At the r2SCAN meta-GGA level, Ag$_{6}$InSb [P$\bar{6}$m2] shows a volume of 18.9 Å³ per atom.
According to r2SCAN meta-GGA, Cu$_{3}$Si [Pmm2] has an energy of formation of 0.00 eV per atom. Experiment gives Cu3Si (phase not stated) a formation enthalpy of -13.6 kJ/mol.
According to HSE03, Zr3ZnC [Pm-3m] has a Poisson's ratio (Hill average) of 0.208, a longitudinal speed of sound in a polycrystal of 6.569 km/s, a transverse speed of sound in a polycrystal of 3.989 km/s and an elastic Debye temperature of 498.3 K.
At the GAM level, Ta$_{2}$CrRu [Fm$\bar{3}$m] shows a volume of 15.3 Å³ per atom.